DFT results

We ran transition-state theory on optB88-vdW//r2SCAN+rVV10 on bis(tert-butylimido)bis(dimethylamido)molybdenum adsorbed on a full inhibitor layer of acetylacetone (enol) (bound by Hacac → C5H7O2* + ½ H2; 2.7 per nm²), less one molecule per cell, on clean W(110) (1.48 nm² cell, gas at 10 Pa) (remark: not checked against measurements; the inhibitors move aside, over an unknown barrier; with estimated vibrations) and found that its log10(equilibrium coverage) of the molecularly adsorbed species at 250 °C, as a fraction of sites and with reactions neglected is -15.3.